reaction Rh(hfac)(CO)2* → Rh(hfac)(CO)* + CO* on Rh(111) precovered with 15.9 Zn per nm², 1.57 nm² cell, hfac: hexafluoroacetylacetonate
functional: rev-vdW-DF2
remark: the barrier may be too high, as the path starts above the reactants' lowest state
Rh-C distance in the transition state (breaking bond): 2.95 Å
magnitude of the transition state's imaginary frequency (rigid slab): 38 cm-1
net Bader charge on the adsorbate in the transition state: -0.91 e
zero-point correction to the forward barrier: -0.04 eV